First-principles data

With harmonic transition-state theory on optB88-vdW//rev-vdW-DF2, we obtain for breakdown of CCCC already adsorbed on Al/Co-terminated CoAl(110) into CCC* and adsorbed C (remark: the same calculation in rev-vdW-DF2 missed its lab check on barriers; the program warned about an electronic state) a 300 °C reverse rate constant per site at unit coverages, log10(k/s⁻¹) of -1.1.

Calculations on a Si DB backed by three Si atoms near the Si(001)/SiO2 interface (0.7 Å into the Si from interface 2, total charge 0, reaction: Si• + H2 → Si-H + H) with RPBE (remark: one path at one site in one model; an end point may not be fully relaxed; the same calculation in HSE06 missed its lab check) yield a reaction energy for infinitely separated reactants and products of 1.36 eV.

Calculations on wurtzite CdS (P63mc) with Cl on 6.25% of the S sites (1.2×10²¹ cm⁻³) (periodic array of neutral dopants, at the undoped r2SCAN+rVV10 lattice, no spin-orbit coupling) with LAK on r2SCAN geometries (remark: the same calculation in HSE06 missed its lab check) yield a calculated Δ(EC − EV) of the pristine host with the same density n of jellium-compensated electrons of -0.003 eV, an optical band gap widening (undoped host, same electron concentration, jellium background) of 1.518 eV, an optical mass m_opt with the donors replaced by host atoms and jellium at the same free-electron count of 0.509 m_e and a bare plasma frequency ωp of the dopant-free host with equally many electrons in jellium of 1.84 eV.

Calculations on Ag on Al's site in wurtzite AlN in P63mc (charge +1, spin 3/2, about C3v symmetry, nucleus: Ag with 4 N at 2.12 to 2.13 Å, part of the defect and with the most spin) with DD-PBE0 on HSE06 geometries (remark: transition-metal guests' couplings missed their lab check; the orbital term is left out, and may be large) yield a b(¹⁰⁷Ag) (A∥ = a + 2b) of 0.59 MHz.

Calculations on the reaction O-In(acac)2* + H2O → O-In(OH)(acac)* + Hacac (co-reactant's ligand exchange; following O-H* + In(acac)3 → O-In(acac)2* + Hacac; the grafted In is bonded to one O and one OH of the surface) on hydroxylated wurtzite ZnO(0001) with 5.6 bridging OH/nm² (1.08 nm² cell) with HSE06-D3(BJ)//r2SCAN+rVV10 (remark: not checked against measurements; the polar slab has an unscreened field) yield a binding energy before reaction (negative if bound) of -1.07 eV, an E_rxn (separated products vs. separated reactants) of 0.78 eV, a reaction energy at the most stable site found, from separated reactants to separated products of 0.76 eV, a reaction energy ΔE, separated reactants → adsorbed products (before desorption) of -0.14 eV and a product desorption energy of 0.92 eV.

Calculations on aqueous-phase scission of the germanium–silicon bond in GeH2F-SiH3 (a molecular model for SiGe) by the OH⁻ ion (3 further explicit waters, etchant at 1 mol/L, associative path) with r2SCAN-D4/SMD//B3LYP-D4 (remark: this method missed its lab check; no saddle was found, so a constrained structure stands in for it; in ωB97M-V/SMD it lies below a neighboring minimum, so is no barrier from that side) yield a Gibbs free energy of the first transition state (Ge-O bond formation) relative to the separated reactants at 25 °C of 28.2 kJ/mol.

With optB88-vdW//rev-vdW-DF2, we obtain for CH3CH2OH* → CH3CHOH* + H* on Mo(110) precovered with 3.6 PF3/nm² (1.12 nm² cell) (remark: not checked against measurements) a reaction energy E_rxn, non-interacting separate adsorbates of -0.14 eV.

Calculations on brookite TiO2 with 2 In for Ti and 1 O vacancy in 16 formula units (lowest arrangement found, stress-free, space group P1) with r2SCAN+rVV10 (remark: not checked against measurements; the brookite cell's phonons weren't tested) yield a mean bond distance around Ti of 1.935 angstrom, an effective number of nearest neighbors around Ti of 5.5, a mean bond distance around In of 2.107 angstrom and an effective number of nearest neighbors around In of 5.4.

Calculations on a substitutional copper impurity (Cu_Ge) in germanium (at the measured lattice, charge 0, spin 1/2, about Cs symmetry, nucleus: Cu with 4 Ge at 2.30 to 2.38 Å, part of the defect and with the most spin) with PBEsol on HSE06 geometries (remark: transition-metal guests' couplings missed their lab check; probably depends on the cell's size; sensitive to the k-mesh; much of the isotropic part may be the PAW potential's error; rough, as it's sensitive to the k-mesh; the orbital term is left out, and may be large) yield a Fermi contact contribution to the ⁶³Cu hyperfine coupling of -8.33 MHz.

With RPBE//r2SCAN+rVV10, we obtain for the etch step *AsH + HF(g) → F (on 1 Ga) + *AsH-H (HF splitting its H-F bond; once the site has reacted with 1 HF) on clean (110) facet of In0.5Ga0.5As (1.46 nm² cell) (remark: not checked against measurements; other bonds change too; the alloy is an ordered stand-in) a ΔE_min of the same dissociation, separated reactants → lowest product found, any bonding of -0.39 eV.

With DFT (PBEsol), we obtain for the band of the Si-O stretch of OH bonded to Hf and Si (mixed with the torsion of OH bonded to Si; 2 modes per cell) at the reacting site before the step Hf-O-H* + Zr(NMe2)4 → Hf-O-Zr(NMe2)3* + HNMe2 (earlier: HfCl4 binds at O-H and loses Cl as HCl, then H2O replaces the grafted group's Cl with OH, releasing HCl (three times)) on hydroxylated (101) face of α-cristobalite SiO2 with 4.9 OH nm⁻² present as single silanols (1.6 nm² cell) (remark: such values missed their lab check in r2SCAN+rVV10) an intensity-weighted centroid of the harmonic frequencies of 846 cm^-1.

With r2SCAN-D4//ωB97X-D3(BJ), we obtain for the gas-phase protolysis Ru(EtCp)(dmpd) + HI → Ru(dmpd)I + EtCpH (EtCpH: 1-ethylcyclopentadiene, dmpd: 2,4-dimethylpentadienyl) (remark: the same calculation in ωB97M-V missed its lab check on activation energies; a structure keeps a stray imaginary mode; a lower saddle may exist) a H(TS) − H(separated reactants) at 298 K on the singlet (S = 0) surface of 130.9 kJ/mol.

Calculations on an In atom (bonded to 5 O; 3.65 Å from the defect) at an O vacancy (charge 0; the missing O was bonded to 2 In and 1 Ga; nearest metals In at 1.7 Å, Ga at 1.9 Å, In at 2.4 Å, In at 3.4 Å and In at 3.4 Å) in amorphous oxide of In and Ga in the atomic ratio 2:1 with r2SCAN meta-GGA (remark: not checked against measurements; a learned potential made the glass; it may ionize in a larger cell; with the core hole its sign may differ) yield an initial-state chemical shift of the In 1s binding energy from its mean in the defect-free film of -0.02 eV and an In 1s binding energy shift in the initial-state approximation, relative to the same atom without the defect of -0.03 eV.

With RPBE//rev-vdW-DF2, we obtain for the reaction O2* → 2 O* on Ir(111) precovered with 3.1 acac per nm² (1.61 nm² cell, acac: acetylacetonate) (remark: the layer has a lower arrangement that the search missed; counts from the reactant's rearranged layer; the search may have missed a lower arrangement of the layer; the clean surface's cell may differ in width) a TS energy shift, covered minus clean surface, gas-referenced of 0.53 eV.

With HSE06//r2SCAN+rVV10, we obtain for the removal of one surface atom as Ga(g) on O-adsorbed GaAs(110) (θ = 4.4 O/nm², initially adsorbate-free surface) (1.35 nm² cell) (remark: not checked against measurements; a rebuilt layer, which a real surface needn't reach; an upper bound) a minimum removal energy over the sites sampled, any ligands coming from the surface of 5.29 eV.

Calculations on an aluminum substitutional on silicon paired with an aluminum substitutional on silicon (Al_Si–Al_Si) in zinc-blende silicon carbide (3C polytype, charge -1, spin 1/2, about C2v symmetry, nucleus: C with 4 Si at 1.88 to 1.90 Å, 6.17 Å from the atom with the most spin, mean of 2 alike) with PBEsol on HSE06 geometries yield an isotropic ¹³C hyperfine coupling constant of 3.18 MHz, a dipolar part of the ¹³C hyperfine interaction, (A∥ − A_iso)/2 of 2.79 MHz and a N↑ − N↓ in the atom's Voronoi cell of 0.025 electrons.